Simulation summary

Within hybrid DFT (HSE06), Na2PtO2 [Immm] is found to have a theoretical least direct gap of 3.25 eV.